tetragonal SrPbMo$_2$O$_8$ in I-4 was studied in OFR2, where its computed smallest direct gap equals 3.271 eV.
Within r²SCAN, cubic MoTlF$_6$ in Fm-3m is found to have a computed band gap of 0.00 eV.